When HfWZn6 in P4/mmm is calculated with PW91, the N(E) within ~0.2 eV of EF is 0.283 states/eV per atom. When IrPtSi2 in P2_1/m (+1.5% biaxial strain in (100), no Poisson relaxation) is calculated with RPBE, the N(E) within ~0.2 eV of EF is 0.139 states/eV per atom. When ordered Ti0.5Zr0.5N in P-6m2 is calculated with LDA, the N(E) within ~0.2 eV of EF is 0.272 states/eV per atom and the average Fermi velocity is 5.142 10⁵ m/s. When rock-salt AlSb in Fm-3m is calculated with PBE, the N(E) within ~0.2 eV of EF is 0.588 states/eV per atom and the average Fermi velocity is 8.799 10⁵ m/s.